| formula | case | method | remark | result |
|---|---|---|---|---|
| MoO$_{2}$Cl$_{2}$ on clean Co(0001) | adsorbed without dissociation, 1.19/nm² | r2SCAN+rVV10 | partly dissociated, with a bond stretched by over 18%; at best metastable, as a reacted form is lower in r2SCAN+rVV10 | shortest interfacial Cl-Co bond, adsorbate Cl to substrate Co 2.36 angstrom; shortest interfacial Mo-Co bond, adsorbate Mo to substrate Co 2.36 angstrom; shortest interfacial O-Co bond, adsorbate O to substrate Co 1.97 angstrom; largest Mo-Cl bond length change upon adsorption 0.411 angstrom; largest Mo-O bond length change upon adsorption 0.235 angstrom |
| SiClF$_{3}$ adsorbed on the Co/Si termination of CoSi(100) | - | rev-vdW-DF2 | - | nearest-neighbour Cl_ads–Co_surf distance 2.49 angstrom; d$_{max}$(F-Si) within the adsorbate 1.58 angstrom; Si-Cl bond length of the adsorbed species 2.04 angstrom |